First-principles data

[HSEsol] Ge3N4, (0001) film, about 8 Å thick: calculated bandgap energy = 1.9 eV
[DFT (r2SCAN)] Cd2 Mg1 Se2 Te1 (P3m1): a-axis length = 4.399 Å, cell length c = 10.76 Å
[DFT-PBEsol] MgLaPtIn3 (Pmma): a-axis length = 8.298 Å, b-axis length = 4.352 Å, cell length c = 7.502 Å, calculated density = 8.615 g cm⁻³, average nearest-neighbor distance = 2.791 Å, average distance from La to its 13 nearest neighbors = 3.428 Å
[DFT (r2SCAN)] Nb1 O12 Ta1 Y5 (C2): atomic volume = 13 Å3/atom
[DFT (r2SCAN)] Al3 Nb1 Ru6 Ti2 (P-3m1): atomic volume = 14 Å3/atom
[DFT-PBEsol] Ruddlesden–Popper K2NiF4, (001) facet, 13.0 Å film (remark: not the ground state): surface energy per unit area = 0.2 J/m^2
[GW (G0W0 from r2SCAN)] rock-salt GaN, (110) facet, 13.4 Å film: calculated Eg^dir = 1.218 eV; vs experiment: bulk GaN (P63mc): band gap 3.4 eV (bulk)
[PBEsol+DMFT] Co2 Ir1 Ni1 (P-6m2), (11-20) facet, 5.2 Å film: largest lasting magnetic moment of any d shell in the paramagnetic regime = 1.638 μB, largest instantaneous d-shell moment m_inst = 1.908 μB, QP mass enhancement = 4.439
[PBEsol+DMFT] L12 CrPt3 (Pm-3m), Au substituting for Cr, 25% Au: largest lasting magnetic moment of any d shell in the paramagnetic regime = 3.246 μB, largest instantaneous d-shell moment m_inst = 3.557 μB
[DFT (r2SCAN)] Ge1 Mo1 Pt2 Si2, (010)-cut slab, about 9 Å thick (on the ordered crystal's own axes), with Sn for the outermost Si: WF = 4.6 eV
[hybrid DFT (HSE06)] Hf1 Ni1 Zn11 (P-1): average DOS within approximately ±0.4 eV of the Fermi level = 0.240 states/eV per atom
[vdW-DF-C09] Ca1 Co1 H6 Li1 (F-43m), (110) facet, 4.7 Å film: surface energy per unit area = 0.8 J/m^2
[r2SCAN+SOC] C6 Ta5 W1 (C2/m), (110) facet, 8.9 Å film: WF = 3.9 eV
[MACE-MPA-0 (machine-learned potential)] Al1 Fe1 Mn2 (F-43m), neutral Al vacancy, 32-atom cell, from the pure elements: formation enthalpy = 2.1 eV
[r2SCAN+SOC] Au2 Ca1 Si2 (I4/mmm): average DOS within approximately ±0.4 eV of the Fermi level = 0.278 states/eV per atom
[vdW-DF2] Ag4 Bi3 O4 S4 Sb1 (I4mm) (remark: doubtful: it includes the strain energy of another functional's geometry): mixing energy relative to AgBiOS and AgSbOS in the P4/nmm structure = -5.772 meV/atom